Calculated properties

GaAlN2 (P3m1), P3m1 chemical order, 50% hetero-pairs
functional: HSE06
remark: doubtful: it includes the strain energy of another functional's geometry
energy relative to the P3m1 order with 33% unlike pairs: 0.598 meV/atom

Cd2SSe (P3m1), P3m1 order with 50% unlike pairs
functional: PBEsol
energy relative to the P3m1 order with 33% unlike pairs: 0.302 meV/atom

Zn3S2Se (P63mc)
functional: r2SCAN
energy relative to the P3m1 order with 33% unlike pairs: 0.051 meV/atom

MgZn2O3 (P3m1), P3m1 chemical order, 17% hetero-pairs
functional: PBE
remark: doubtful: it includes the strain energy of another functional's geometry
energy relative to the P3m1 order with 33% unlike pairs: 2.281 meV/atom